DFT results

r2SCAN+rVV10 on r2SCAN geometries gives a-C:H (36% H) containing one added W atom (charge +1, Fermi level at mid-gap, mean over cells' lowest sites) (remark: not checked against measurements; the glass is a bond-switching model; the glass settled further in some cells) a dissolution energy relative to bulk W of 4.04 eV and a solution energy relative to a free W atom of -4.32 eV.
optB86b-vdW on r2SCAN geometries gives Ti_Mo in Mo2C [Pbcn, no. 60] (remark: not checked against measurements) a Ti impurity formation energy, referenced to bulk Ti and bulk Mo of -1.37 eV.
r2SCAN predicts that Ta_Sc in ScAl [Pm-3m, no. 221] (rich limits set by the pure elements or spontaneous vacancies, ignoring other compounds) (remark: not checked against measurements) has a solution energy of Ta under Sc-rich conditions, relative to bulk Ta of 1.41 eV and a solution energy of Ta under Al-rich conditions, relative to bulk Ta of 0.43 eV.
PBEsol on r2SCAN geometries gives Li_Si in Ti3SiC2 [P63/mmc, no. 194] (remark: not checked against measurements) a Li impurity formation energy, referenced to bulk Li and bulk Si of 1.72 eV.
r2SCAN predicts that Sc_Si in NiSi [Pnma, no. 62] (remark: not checked against measurements) has a Sc impurity formation energy, referenced to bulk Sc and bulk Si of 0.09 eV.
RPBE on r2SCAN geometries gives Rh on N's site in V2N [P-31m] (the lowest of the inequivalent sites) (remark: not checked against measurements) a heat of solution of rhodium (references: bulk Rh, N2) of 5.43 eV.
PBEsol on r2SCAN geometries predicts that Nb on Co's site in CoSi2 [Fm-3m] (remark: not checked against measurements) has a Nb impurity formation energy, referenced to bulk Nb and bulk Co of 2.90 eV.
r2SCAN predicts that an Pd atom inserted into amorphous MoN (relaxed from the largest voids, mean over sites) (remark: not checked against measurements; a learned potential made the glass; an estimate, as the glass settled further at some sites; the glass settled further at some sites) has a dissolution energy relative to bulk Pd of 0.94 eV.
optB86b-vdW on r2SCAN geometries predicts that K on Ti's site in TiAl3 [I4/mmm] (rich limits set by the pure elements or spontaneous vacancies, ignoring other compounds) (remark: not checked against measurements) has a solution energy of K under Ti-rich conditions, relative to bulk K of 4.83 eV and a solution energy of K under Al-rich conditions, relative to bulk K of 3.21 eV.
RPBE on r2SCAN geometries gives an Ge atom inserted into amorphous Ni50Ta50 (relaxed from the largest voids, mean over sites) (remark: not checked against measurements; a learned potential made the glass) a dissolution energy relative to bulk Ge of 0.00 eV and a transition-state solution energy for the easiest hop, relative to bulk germanium of 1.10 eV.
PBEsol on rescaled r2SCAN geometries gives boron trapped by the molybdenum vacancy in MoSi2 [I4/mmm, no. 139] (B next to 4 Si and 3 Mo, including the vacancy's formation, B taken from α-rhombohedral B, removed Mo referred to the pure element) (remark: not checked against measurements; vacancy energies converge slowly with the cell's size in this crystal) a heat of solution without zero-point correction of 5.32 eV.
r2SCAN+rVV10 on r2SCAN geometries gives an extra Mo atom in amorphous Hf2Si2O5N2 (charge +1, Fermi level at mid-gap, mean over cells' lowest sites) (remark: not checked against measurements; a learned potential made the glass) a dissolution energy relative to bulk Mo of 2.62 eV and a solution energy relative to a free Mo atom of -3.37 eV.
optB86b-vdW on r2SCAN geometries predicts that Os_W in WSi2 [I4/mmm, no. 139] (rich limits set by the pure elements or spontaneous vacancies, ignoring other compounds) (remark: not checked against measurements; may not be converged with the cell's size) has a solution energy of Os under W-rich conditions, relative to bulk Os of 0.81 eV and a solution energy of Os under Si-rich conditions, relative to bulk Os of -0.11 eV.
r2SCAN gives Li_i in NbB2 [P6/mmm, no. 191] (remark: not checked against measurements; the ideal crystal is unstable in this method; it pushes an atom of B off its site) a dissolution energy of Li, referenced to bulk Li of 6.21 eV.
r2SCAN predicts that Cr_Mo in MoC [P-6m2, no. 187] (remark: not checked against measurements) has a Cr impurity formation energy, referenced to bulk Cr and bulk Mo of 1.00 eV.
optB86b-vdW on r2SCAN geometries predicts that interstitial Re in TaN [P-62m] (remark: not checked against measurements; may not be converged with the cell's size) has a dissolution energy of Re, referenced to bulk Re of 9.06 eV.
PBEsol on rescaled r2SCAN geometries predicts that chlorine trapped by the silicon vacancy in TiSi2 [Cmcm, no. 63] (the lowest of the inequivalent Si sites, Cl next to 4 Ti and 8 Si, including the vacancy's formation, Cl taken from HCl with release of H2, removed Si referred to the pure element) (remark: not checked against measurements) has a heat of solution without zero-point correction of 3.20 eV and a ZPE-corrected solution energy (ZPE from r2SCAN) of 3.18 eV.
r2SCAN gives amorphous BN (sp²-bonded) containing one interstitial Sb atom (charge -1, Fermi level at mid-gap, mean over cells' lowest sites) (remark: not checked against measurements; the glass is a bond-switching model; the guest binds to a flaw of the glass in some cells; an electronic state is unsure; the glass settled further in some cells) a dissolution energy relative to bulk Sb of 1.36 eV and a solution energy relative to a free Sb atom of -1.18 eV.
PBEsol on rescaled r2SCAN geometries gives argon trapped by the iridium vacancy in IrAl [Pm-3m, no. 221] (Ar next to 8 Al and 6 Ir, including the vacancy's formation, Ar taken from Ar gas, removed Ir referred to the pure element) (remark: not checked against measurements; the real crystal is probably full of vacancies, unlike this ideal one) a heat of solution without zero-point correction of 7.85 eV and a ZPE-corrected solution energy (ZPE from r2SCAN) of 7.89 eV.
r2SCAN gives Cu_i in IrSi [Pnma, no. 62] (remark: not checked against measurements) a dissolution energy of Cu, referenced to bulk Cu of 1.60 eV.
HSE06 on r2SCAN geometries predicts that an Ir atom inserted into amorphous La2Si2O7 (charge +3, Fermi level at mid-gap, mean over cells' lowest sites) (remark: not checked against measurements; a learned potential made the glass) has a solution energy relative to a free Ir atom of -2.34 eV.
optB86b-vdW on r2SCAN geometries predicts that Cd on Ti's site in RuTi [Pm-3m] (rich limits set by the pure elements or spontaneous vacancies, ignoring other compounds) (remark: not checked against measurements; may not be converged with the cell's size) has a solution energy of Cd under Ru-rich conditions, relative to bulk Cd of 0.36 eV and a solution energy of Cd under Ti-rich conditions, relative to bulk Cd of 1.89 eV.
optB86b-vdW on r2SCAN geometries predicts that In_N in Nb4N3 [I4/mmm, no. 139] (the lowest of the inequivalent sites) (remark: not checked against measurements) has a heat of solution of indium (references: bulk In, N2) of 9.95 eV.
optB86b-vdW on r2SCAN geometries gives Fe_Ti in TiTaN2 [I41/amd, no. 141] (an ordered alloy) (remark: not checked against measurements) a Fe impurity formation energy, referenced to bulk Fe and bulk Ti of 3.60 eV.